r2SCAN meta-GGA predicts that Br3I3Rb2Sn in Fmm2, #42 (remark: doubtful: it includes the strain energy of another functional's geometry) has a formation energy of -1.33 eV per atom.

PET-MAD-S 1.6 (machine-learned potential) gives Li2MgPb in Fm-3m, #225 a formation energy of -0.31 eV per atom.

optB88-vdW predicts that Al3N8Nb3 in R-3m, #166 (remark: doubtful: it includes the strain energy of another functional's geometry) has a formation energy of -1.39 eV per atom.

MACE-MPA-0 (machine-learned potential) gives Cu2MgS4Si in P-3m1, #164 a formation energy of -0.38 eV per atom.